We ran HSE06 on r2SCAN geometries on an O atom (neighbours Ga at 1.79 Å (which has 4 O), Ga at 1.95 Å (4 O), Zn at 1.99 Å (4 O); 2.53 Å from the defect) at an O vacancy holding one H (charge -1; as H on metal; the missing O was bonded to 3 Ga; nearest metals Ga at 1.5 Å, Ga at 2.0 Å, Zn at 2.7 Å, Ga at 2.8 Å and Zn at 3.4 Å) in amorphous gallium-zinc oxide (2:1 Ga:Zn) (remark: such values missed their lab check; a learned potential made the glass; metals trap two of the electrons) and found that its C_Q(¹⁷O) is 6.11 MHz and its electric field gradient asymmetry parameter is 0.53.
We ran RPBE//rev-vdW-DF2 on the reaction Hf(N(CH3)2)Cp(NH)* → Hf(HN(CH3)2)CpN* on Hf/N-terminated HfN(100) and found that its E_a from the adsorbed reactant is 2.46 eV.
When a Zn atom (bonded to 4 O; to 5 O without the defect; 3.60 Å from the defect) at interstitial H (charge -1; as H on metal; nearest metals Zn at 1.6 Å, Zn at 1.7 Å, Ga at 3.0 Å, Ga at 3.1 Å and Zn at 3.6 Å) in a-In–Ga–Zn–O with cation ratio In:Ga:Zn = 1:1:4 is calculated with DFT (r2SCAN) (remark: not checked against measurements; a learned potential made the glass; usually not the lowest form at this charge; without the cell's charged background, about 0.2 eV higher per unit of positive charge; with the core hole its sign may differ), the Zn 1s BE shift (initial state only) vs. mean Zn BE of the defect-free film is 0.34 eV and the initial-state ΔBE(Zn 1s) vs. the same atom without the defect is 0.16 eV.
We ran hybrid DFT (HSE06) on C on Si's site with added F near the interface of nitrided SiO2 on the polar faces of 4H-SiC (5.8 Å deep on the 4H-SiC side of interface 1, nitrided SiO2/Si-face 4H-SiC(0001)) (remark: one site in one model) and found that its net spin moment of the cell at charge -1 is 0.00 μB.